vdW-DF gives Y3RuO7 in C2221, #20 (remark: not the ground state) a highest spin magnetic moment among all atomic sites of 1.916 Bohr magnetons.
B3PW91 gives ScInGaCrO6 in R3, #146 a highest spin magnetic moment among all atomic sites of 2.859 Bohr magnetons and a formation energy referenced to the R3 phases of ScIn2CrO6 and ScGa2CrO6 of 4.046 meV per atom.
r2SCAN gives the Pd3Ni(0001) surface in P63/mmc, #194 (8.8 Å thick film) a highest spin magnetic moment among all atomic sites of 1.236 Bohr magnetons.
EV93 gives the arsenopyrite-type FeAsSe(110) surface (11.8 Å thick film) (remark: doubtful) a highest spin magnetic moment among all atomic sites of 2.561 Bohr magnetons.
vdW-DF2 gives K2H2MnOF5 in P21/m, #11 (remark: not the ground state) a highest spin magnetic moment among all atomic sites of 3.634 Bohr magnetons.
PBEsol predicts that Li2MnTeO6 in R3 has a highest spin magnetic moment among all atomic sites of 2.456 Bohr magnetons.
PBEsol+SOC predicts that the Ga2V2O7(010) surface in C2/m, #12 (4.3 Å thick film) has a highest spin magnetic moment among all atomic sites of 0.906 Bohr magnetons and a largest single-atom μ_orb (magnitude) of 0.012 Bohr magnetons.
HISS predicts that Te substituting for In in InSb in P3m1 (1 in 18) has a highest spin magnetic moment among all atomic sites of 0.244 Bohr magnetons.